crystal, case, theory, remark, result
"freestanding (110)-oriented ZrO2 thin film 3 cation layers thick, cut from the ferroelectric orthorhombic Pca2_1 phase", "c as the polar axis, unpassivated", r²SCAN+rVV10, "not checked against measurements; the film left that phase as it relaxed, and what it became depends on the search", "mean bond length in cation layer 1 (counted from the surface, mean of both faces) 2.069 Å; mean bond length in cation layer 2 (counted from the surface, mean of both faces) 2.102 Å"
a free-standing (001) film of 5 cation layers cut from non-polar orthorhombic (Pbcn) HfO2, "indexed on a 4.9 × 5.7 × 5.2 Å cell, bare", r²SCAN+rVV10, not checked against measurements, "mean bond length in cation layer 1 (counted from the surface, mean of both faces) 2.020 Å; mean bond length in cation layer 2 (counted from the surface, mean of both faces) 2.077 Å; mean bond length in cation layer 3 (counted from the surface, mean of both faces) 2.085 Å"